Simulation summary

ordered Mg₀.₅Zn₀.₅O (R-3m), (10-10) surface plane, t_film = 3.5 Å
functional: PBE+D3
ionization potential (IP): 5.6 eV

WS2, sheet
functional: PBE
ionization potential (IP): 5.7 eV

baddeleyite (ZrO₂), (010) surface plane, t_film = 5.2 Å
functional: vdW-DF-cx
ionization potential (IP): 3.7 eV

Ga2AlSbAs2 (P3m1), (11-20) surface, 8.2 Å film
functional: PBEsol
ionization potential (IP): 4.9 eV

LaOI (P4/nmm), sheet, 1L
functional: r²SCAN+rVV10
ionization potential (IP): 6.9 eV

Ga₃P₂As (Cmc2₁), (110) surface plane, t_film = 3.8 Å
functional: HSE06@PBE
ionization potential (IP): 6.1 eV

KCdSb (P4/nmm), (100) surface plane, t_film = 4.8 Å
functional: r2SCAN
ionization potential (IP): 3.0 eV

ScAl₅N₆ (C2/m), (010) surface plane, t_film = 8.8 Å
functional: rev-vdW-DF2
ionization potential (IP): 4.8 eV

In₂GaPAs₂ (Cm), (010) surface plane, t_film = 8.3 Å
functional: PBEsol
ionization potential (IP): 5.1 eV

ordered Ge₀.₂₅Si₀.₇₅ (R3m), (11-20) surface plane, 5.8 Å layer with hydrogen surface passivation
functional: PBE0@PBE
ionization potential (IP): 5.5 eV

HfSnO₄ (Cmmm), (010) surface plane, t_film = 10.3 Å
functional: PBE
ionization potential (IP): 7.0 eV

WZ InP, (11-20) surface plane, t_film = 10.4 Å
functional: PBEsol+D3
ionization potential (IP): 5.4 eV
lab value: InP (phase not stated): ionisation energy = 5.69 eV (photothreshold)

HfS2, sheet
functional: PBEsol
ionization potential (IP): 6.9 eV

PbS, sheet
functional: HSEsol
ionization potential (IP): 4.7 eV

hexagonal CsCdBr₃, (10-10) surface plane, t_film = 6.6 Å
functional: RPBE
ionization potential (IP): 5.7 eV

WZ InAs, (10-10) surface plane, t_film = 14.9 Å
functional: PBE
ionization potential (IP): 4.8 eV
lab value: InAs (F-43m): ionisation energy = 5.31 eV (photothreshold)

Rh2O3(II)-type In₂O₃, (100) surface plane, t_film = 4.0 Å
functional: PBEsol
ionization potential (IP): 6.1 eV
lab value: In2O3 (Ia-3): ionisation energy = 8.15 eV

ordered Sn₀.₅Ge₀.₅ (F-43m), (110) surface plane, 11.0 Å layer with hydrogen surface passivation
functional: LDA
ionization potential (IP): 4.6 eV

LiAlO₂ (P4₁2₁2), (001) surface plane, t_film = 7.9 Å
functional: PBEsol+D3
ionization potential (IP): 6.3 eV

ordered Ga₀.₇₅Al₀.₂₅N (P3m1), (11-20) surface plane, t_film = 4.7 Å
functional: PBE0@PBE
ionization potential (IP): 6.8 eV

ordered In₀.₅Al₀.₅Sb (R3m), (11-20) surface plane, t_film = 6.7 Å
functional: PBEsol
ionization potential (IP): 4.8 eV

SO₆I₂ (C2/c), sheet, 2-layer slab
functional: PBE+D3(BJ)
ionization potential (IP): 7.3 eV

LuF₃ (P-3m1), (11-20) surface plane, t_film = 5.8 Å
functional: PBEsol
ionization potential (IP): 8.3 eV

MoSiC2 (P63mc), (11-20) surface, 6.1 Å film
functional: LDA
ionization potential (IP): 5.0 eV

rock-salt SrSe (Fm-3m), (110) surface plane, t_film = 6.6 Å
functional: LDA
ionization potential (IP): 4.0 eV

SrFCl (P63/mmc), (11-20) surface, 6.2 Å film
functional: PBE+D3
ionization potential (IP): 5.8 eV

ordered In₀.₅Ga₀.₅Se (P-3m1), sheet, 3-layer slab
functional: r²SCAN+D3(BJ)
remark: doubtful
ionization potential (IP): 5.8 eV

InTe, sheet
functional: PBEsol
ionization potential (IP): 5.5 eV

GeCrTe₃, sheet
functional: PBEsol
ionization potential (IP): 5.0 eV

PbSb2O6-type CaSb₂O₆, (11-20) surface plane, t_film = 10.6 Å
functional: r2SCAN
ionization potential (IP): 7.5 eV

Sn₃S₂Se₄ (Cm), sheet, 2-layer slab
functional: PBE+D3(BJ)
remark: doubtful
ionization potential (IP): 5.8 eV

rock-salt NaCl (Fm-3m), (110) surface, 7.9 Å film
functional: PBEsol
ionization potential (IP): 6.3 eV
lab value: NaCl (Fm-3m): ionisation energy = 8.54 eV (photoelectric threshold)